First-principles data

* Be$_3$Al$_2$Si$_6$O$_{18}$ beryl: r²SCAN bulk modulus 186 GPa; vs experiment: bulk modulus 181 GPa (beryl, 298 K, adiabatic, Voigt-Reuss-Hill average)
* BN (F-43m): RPBE bulk modulus 359 GPa; vs experiment: bulk modulus 400 GPa (cubic)
* YbAgGe (P$\bar{6}$2m, no. 189): OFR2 bulk modulus 82 GPa
* diopside (calcium magnesium metasilicate): PBE0 bulk modulus 109 GPa; vs experiment: bulk modulus 113 GPa (diopside)